DFT results

| Compound | Space group | System | Theory | Remark | Surface energy γ [J m-2] |
|---|---|---|---|---|---|
| V2W | P-3m1 | (10-10) surface, 14.7 Å film | PBEsol | - | 3.2 |
| CaIrSn3 | #107 | (100) slab, 7.1 Å film | PET-OMAD-S (machine-learned potential) | doubtful: the cells may differ in a second way, such as a distortion that only some of them made, so their differences needn't come from the stated change | 0.7 |